Computed values

r2SCAN+rVV10 gives tetragonal Cs$_{2}$PbCl$_{2}$F$_{2}$ [I4/mmm, tetragonal] a Cs 5p PDOS per atom integrated over occupied states of 6.0, an occupied Cs 5p band centre relative to the VBM of -7.08 eV, a Pb 6s PDOS per atom integrated over occupied states of 1.9, an occupied Pb 6s band centre relative to the VBM of -5.74 eV, a Pb 6p PDOS per atom integrated over occupied states of 0.8 and an occupied Pb 6p band centre relative to the VBM of -3.68 eV.
r2SCAN meta-GGA gives triclinic Ni$_{2}$Rh$_{5}$Ir$_{2}$ [P$\bar{1}$, triclinic] a nickel electric field gradient (V$_{zz}$) of -0.97 ×10²¹ V/m², a η of the EFG at Ni of 0.28, a Ni NQCC (absolute value) of 3.80 MHz and a Ni NQR frequency ν$_{NQR}$ (highest line) of 1.93 MHz.
r2SCAN meta-GGA gives cubic discandium carbide (Sc$_{2}$C) [Fd$\bar{3}$m, cubic] a real part of the relative permittivity at 633 nm of 2.4 and an imaginary part of the dielectric constant at a wavelength of 633 nm of 19.
r2SCAN+rVV10 gives SrYb2SbBr3 [P4/mmm] an energy above the ground-state hull of 81 meV/atom, a cohesive energy per atom of 3.82 eV atom⁻¹, a D$_{calc}$ of 5.71 g cm⁻³ and a heat of formation with spin-orbit effects included of -1.831 eV atom⁻¹.
r2SCAN meta-GGA predicts that RuSrF6 [P-1, #2] has an average volume per atom of 12.8 Å³ per atom.
r2SCAN meta-GGA gives Ca6Sn2NF [Fm-3m] a computed SOC-corrected minimum direct gap of 0.27 eV.
r2SCAN meta-GGA predicts that monoclinic Mg$_{4}$CuGa [C2/c, monoclinic] has an average volume per atom of 19.3 Å³ per atom.
r2SCAN meta-GGA gives orthorhombic Pd$_{4}$Ge [Cmmm, orthorhombic] an optical reflectivity R at 450 nm of 52 %, an optical reflectivity R at 550 nm of 54 %, an optical reflectivity R at 633 nm of 56 % and an optical reflectivity R at 650 nm of 56 %.
r2SCAN meta-GGA gives rhombohedral Mn$_{2}$PdN [R$\bar{3}$m, rhombohedral] a density of states at the Fermi level of 0.28 per eV per atom.
r2SCAN+rVV10 gives monoclinic C$_{8}$H$_{12}$Br$_{2}$Se [C2/c, monoclinic] a pressure derivative of the band gap of -130 meV/GPa, a computed band gap volume deformation potential of 1.65 eV, a computed change in the smallest direct energy gap per unit volumetric strain of 1.64 eV and a B of 12.7 GPa.
r2SCAN+rVV10 shifted to the HSE06 gap gives monoclinic Rh$_{2}$TeSCl$_{2}$ [Cm, monoclinic] a static refractive index n(0) of 3.00, a high-frequency relative permittivity of 8.98, a n at 589 nm of 3.69, a long-wavelength refractive-index anisotropy of 0.448, an optical birefringence at 589 nm of 0.737 and a direct absorption edge (α = 1 μm⁻¹) of 2.06 eV.
r2SCAN meta-GGA predicts that tetragonal Hf$_{3}$Pd$_{4}$Sb$_{4}$ [I$\bar{4}$2m, tetragonal] has an energy above the ground-state hull of 0.0 meV/atom, a cohesive energy per atom of 4.90 eV atom⁻¹, a D$_{calc}$ of 9.66 g cm⁻³ and a heat of formation with spin-orbit effects included of -0.750 eV atom⁻¹.
r2SCAN meta-GGA gives cubic Li$_{2}$YIn [Fm$\bar{3}$m, cubic] an imaginary part of the interband dielectric function at 3 eV of 23 and an imaginary part of the interband dielectric function at 5 eV of 9.8.
r2SCAN+rVV10 gives HfSnSe3 [P21/m] a conduction-band effective mass of 0.72 m_e.
r2SCAN meta-GGA predicts that monoclinic Ta$_{2}$V$_{3}$W$_{6}$ [C2/m, monoclinic] has a Fermi-level DOS projected onto Ta 5d orbitals (per eV per Ta atom) of 0.57, a Fermi-level DOS projected onto V 3d orbitals (per eV per V atom) of 0.86 and a Fermi-level DOS projected onto W 5d orbitals (per eV per W atom) of 0.35.
r2SCAN meta-GGA gives HfTa2B6 [P6/mmm] a colour parameter L* of 83, a CIE a* of 0.00, a colour coordinate b* of 14 and a C* (CIELAB color) of 14.